Calculated properties

According to DFT-PBEsol, (Sr, Si)-codoped w-AlN with Sr on 12.5% and Si on 12.5% of cation sites (0 GPa, Al$_{36}$Sr$_{6}$Si$_{6}$N$_{48}$ quasirandom supercell, single configuration) (remark: the same calculation in r2SCAN+rVV10 missed its lab check) has an optical permittivity perpendicular to c of 5.03 and an optical permittivity along c of 5.12. According to DFT-PBEsol, wurtzite GaN alloyed with Fe at 8.33% of the cation sites (0 GPa, Ga$_{44}$Fe$_{4}$N$_{48}$ quasirandom supercell, single configuration) (remark: the same calculation in r2SCAN+rVV10 missed its lab check; the gap is narrow, which makes responses unsure) has an optical permittivity perpendicular to c of 6.44 and an optical permittivity along c of 6.66. According to DFT-r2SCAN, Be/O co-substituted wurtzite AlN (2.08% of cation sites Be, 2.08% of anion sites O) (0 GPa, Al$_{47}$BeN$_{47}$O quasirandom supercell, single configuration) (remark: the same calculation in r2SCAN+rVV10 missed its lab check) has an optical permittivity perpendicular to c of 4.15 and an optical permittivity along c of 4.33. At the DFT (LDA) level, wurtzite AlN alloyed with Sc at 33.3% of the cation sites ((0001) film, ε$_{xx}$ = ε$_{yy}$ = +3%, single SQS cell (Al$_{32}$Sc$_{16}$N$_{48}$)) (remark: the same calculation in r2SCAN+rVV10 missed its lab check) shows an optical permittivity perpendicular to c of 5.46 and an optical permittivity along c of 5.91. According to r2SCAN+rVV10, wurtzite Al$_{0.75}$Sc$_{0.25}$N:C,O (4.17% C and 4.17% O on an anion-site basis) (0 GPa, Al$_{36}$Sc$_{12}$C$_{2}$N$_{44}$O$_{2}$ quasirandom supercell, single configuration) (remark: this method missed its lab check) has an optical permittivity perpendicular to c of 4.83 and an optical permittivity along c of 5.22. According to DFT-r2SCAN, (Mg, W)-codoped w-AlN with Mg on 6.25% and W on 2.08% of cation sites (0 GPa, Al$_{44}$Mg$_{3}$WN$_{48}$ quasirandom supercell, single configuration) (remark: the same calculation in r2SCAN+rVV10 missed its lab check) has an optical permittivity perpendicular to c of 4.34 and an optical permittivity along c of 4.60. At the DFT (LDA) level, wurtzite AlN alloyed with Gd at 33.3% of the cation sites ((0001) film, ε$_{xx}$ = ε$_{yy}$ = +2%, single SQS cell (Al$_{32}$Gd$_{16}$N$_{48}$)) (remark: the same calculation in r2SCAN+rVV10 missed its lab check) shows an optical permittivity perpendicular to c of 5.91 and an optical permittivity along c of 5.97. At the DFT (LDA) level, (Zn, Si)-codoped w-GaN with Zn on 12.5% and Si on 12.5% of cation sites (0 GPa, Ga$_{36}$Zn$_{6}$Si$_{6}$N$_{48}$ quasirandom supercell, single configuration) (remark: the same calculation in r2SCAN+rVV10 missed its lab check) shows an optical permittivity perpendicular to c of 5.66 and an optical permittivity along c of 5.87. At the r2SCAN+rVV10 level, wurtzite Al$_{0.75}$Sc$_{0.25}$N alloyed with Y at 16.7% of the cation sites ((0001) film, ε$_{xx}$ = ε$_{yy}$ = 0%, single SQS cell (Al$_{28}$Sc$_{12}$Y$_{8}$N$_{48}$)) (remark: this method missed its lab check) shows an optical permittivity perpendicular to c of 5.24 and an optical permittivity along c of 5.42. At the r2SCAN+rVV10 level, wurtzite GaN doped with Zn on 6.25% of cation sites and charge-compensated by vacancies on 2.08% of the N sites (0 GPa, Ga$_{45}$Zn$_{3}$N$_{47}$ quasirandom supercell, single configuration) (remark: this method missed its lab check) shows an optical permittivity perpendicular to c of 5.66 and an optical permittivity along c of 5.84. According to DFT-PBEsol, w-GaN:Sc with Sc at 25% of cation sites, filling adjacent (0001) cation layers successively (variable-cell relaxation to zero stress, Ga$_{36}$Sc$_{12}$N$_{48}$ supercell) (remark: the same calculation in r2SCAN+rVV10 missed its lab check) has an optical permittivity perpendicular to c of 6.31 and an optical permittivity along c of 6.25. According to DFT-PBEsol, wurtzite Al$_{0.75}$Sc$_{0.25}$N alloyed with B at 4.17% of the cation sites (0 GPa, Al$_{34}$Sc$_{12}$B$_{2}$N$_{48}$ quasirandom supercell, single configuration) (remark: the same calculation in r2SCAN+rVV10 missed its lab check) has an optical permittivity perpendicular to c of 5.28 and an optical permittivity along c of 5.57. According to DFT (LDA), (Na, Ga)-codoped w-ZnO with Na on 4.17% and Ga on 4.17% of cation sites (0 GPa, Zn$_{44}$Na$_{2}$Ga$_{2}$O$_{48}$ quasirandom supercell, single configuration) (remark: the same calculation in r2SCAN+rVV10 missed its lab check) has an optical permittivity perpendicular to c of 4.90 and an optical permittivity along c of 4.95. According to DFT-PBEsol, cation-deficient wurtzite Al$_{0.75}$Sc$_{0.25}$N with 2.08% of cation sites vacant to compensate Zr on 6.25% of cation sites ((0001) film, ε$_{xx}$ = ε$_{yy}$ = -2%, single SQS cell (Al$_{32}$Sc$_{12}$Zr$_{3}$N$_{48}$)) (remark: the same calculation in r2SCAN+rVV10 missed its lab check) has an optical permittivity perpendicular to c of 5.47 and an optical permittivity along c of 5.80. At the DFT (LDA) level, wurtzite AlN doped with Mg on 18.8% of cation sites and charge-compensated by vacancies on 6.25% of the N sites (0 GPa, Al$_{39}$Mg$_{9}$N$_{45}$ quasirandom supercell, single configuration) (remark: the same calculation in r2SCAN+rVV10 missed its lab check) shows an optical permittivity perpendicular to c of 4.82 and an optical permittivity along c of 5.21. According to r2SCAN+rVV10, wurtzite Ga0.75Sc0.25N with B on 16.7% of the cation sites (stress-free, one quasi-random Ga28Sc12B8N48 cell) (remark: this method missed its lab check) has an optical permittivity perpendicular to c of 5.87 and an optical permittivity along c of 6.00. According to DFT (LDA), wurtzite Al$_{0.67}$Sc$_{0.33}$N alloyed with B at 4.17% of the cation sites (0 GPa, Al$_{30}$Sc$_{16}$B$_{2}$N$_{48}$ quasirandom supercell, single configuration) (remark: the same calculation in r2SCAN+rVV10 missed its lab check) has an optical permittivity perpendicular to c of 5.46 and an optical permittivity along c of 5.78. At the DFT (LDA) level, (Li, Ti)-codoped w-GaN with Li on 12.5% and Ti on 25% of cation sites (0 GPa, Ga$_{30}$Ti$_{12}$Li$_{6}$N$_{48}$ quasirandom supercell, single configuration) (remark: the same calculation in r2SCAN+rVV10 missed its lab check) shows an optical permittivity perpendicular to c of 6.60 and an optical permittivity along c of 7.04. According to DFT (LDA), wurtzite AlN with Gd on 16.7% of the cation sites ((0001) film at -1% biaxial strain, one quasi-random Al40Gd8N48 cell) (remark: the same calculation in r2SCAN+rVV10 missed its lab check) has an optical permittivity perpendicular to c of 5.21 and an optical permittivity along c of 5.35. At the DFT-r2SCAN level, wurtzite GaN alloyed with Y at 8.33% of the cation sites ((0001) film, ε$_{xx}$ = ε$_{yy}$ = -3%, single SQS cell (Ga$_{44}$Y$_{4}$N$_{48}$)) (remark: the same calculation in r2SCAN+rVV10 missed its lab check) shows an optical permittivity perpendicular to c of 5.41 and an optical permittivity along c of 5.77. At the r2SCAN+rVV10 level, wurtzite AlN doped with Ca on 18.8% of cation sites and charge-compensated by vacancies on 6.25% of the N sites (0 GPa, Al$_{39}$Ca$_{9}$N$_{45}$ quasirandom supercell, single configuration) (remark: this method missed its lab check) shows an optical permittivity perpendicular to c of 4.73 and an optical permittivity along c of 4.93. According to DFT-HSE06, wurtzite AlN with Mg on 25% of the cation sites and Zr on 25% of the cation sites, with the dopants filling whole columns along c (stress-free, Al24Mg12Zr12N48 cell) (remark: the same calculation in r2SCAN+rVV10 missed its lab check) has an optical permittivity perpendicular to c of 4.90 and an optical permittivity along c of 5.16. At the DFT (LDA) level, wurtzite Al0.75Sc0.25N with Be on 4.17% of the cation sites and O on 4.17% of the anion sites (stress-free, one quasi-random Al34Sc12Be2N46O2 cell) (remark: the same calculation in r2SCAN+rVV10 missed its lab check) shows an optical permittivity perpendicular to c of 5.06 and an optical permittivity along c of 5.34. According to DFT (LDA), (B, La)-codoped w-AlN with B on 4.17% and La on 4.17% of cation sites (0 GPa, Al$_{44}$B$_{2}$La$_{2}$N$_{48}$ quasirandom supercell, single configuration) (remark: the same calculation in r2SCAN+rVV10 missed its lab check) has an optical permittivity perpendicular to c of 4.80 and an optical permittivity along c of 4.96.